DFT results

Formula & Case & Functional & Remark & Result \\
\hline
amorphous SiO$_{2}$ surface with an OH density of 4.1 nm⁻² & HfCl4 adsorbed on a full inhibitor layer of trimethoxy(propyl)silane (bound by Si(nPr)(OMe)3 + H* → SiC5H13O2* + CH4O; 2.8 per nm²), less one molecule per cell,, supercell area of 1.45 nm² & transition-state theory on rev-vdW-DF2//r2SCAN+rVV10 & not checked against measurements; one patch of a glass that a learned potential made; the slab has a lower form; with estimated vibrations & Arrhenius activation energy of molecular desorption (250 °C) 1.06 eV; log10 of the rate constant of molecular desorption in s⁻¹ (150 °C) 5.0; log10 of the rate constant of molecular desorption in s⁻¹ (250 °C) 7.5; log10 of the rate constant of molecular desorption in s⁻¹ (350 °C) 9.1 \\
amorphous Si$_{3}$N$_{4}$ with 4.3 NH$_{2}$ and 4.3 NH per 100 Å² of surface & (2,4-dimethylpentadienyl)(ethylcyclopentadienyl)ruthenium adsorbed on a full inhibitor layer of butanal (bound by butanal → C4H8O*; 0.9 per nm²), supercell area of 1.16 nm² & transition-state theory on rev-vdW-DF2//r2SCAN+rVV10 & not checked against measurements; crowded by its periodic images; one patch of a glass that a learned potential made; the slab has a lower form; with estimated vibrations & Arrhenius activation energy of molecular desorption (250 °C) 0.82 eV; log10 of the rate constant of molecular desorption in s⁻¹ (150 °C) 9.1; log10 of the rate constant of molecular desorption in s⁻¹ (250 °C) 11.0; log10 of the rate constant of molecular desorption in s⁻¹ (350 °C) 12.2 \\
pristine W(110) & tetrakis(dimethylamido)hafnium adsorbed on a full inhibitor layer of p-toluidine (bound by toluidine → C7H8N* + ½ H2; 2.0 per nm²), supercell area of 1.48 nm² & transition-state theory on r2SCAN+rVV10 & not checked against measurements; with estimated vibrations & Arrhenius activation energy of molecular desorption (250 °C) 0.87 eV; log10 of the prefactor of molecular desorption in s⁻¹ (250 °C) 19.1; log10 of the rate constant of molecular desorption in s⁻¹ (150 °C) 8.7; log10 of the rate constant of molecular desorption in s⁻¹ (250 °C) 10.7; log10 of the rate constant of molecular desorption in s⁻¹ (350 °C) 12.1 \\
pristine Ru(0001) & butanal adsorbed, supercell area of 1.01 nm² & transition-state theory on optB88-vdW//r2SCAN+rVV10 & not checked against measurements & Arrhenius activation energy of molecular desorption (250 °C) 1.28 eV; log10 of the rate constant of molecular desorption in s⁻¹ (150 °C) 3.1; log10 of the rate constant of molecular desorption in s⁻¹ (250 °C) 6.0; log10 of the rate constant of molecular desorption in s⁻¹ (350 °C) 8.0; log10 of the rate constant of molecular desorption in s⁻¹ (450 °C) 9.3 \\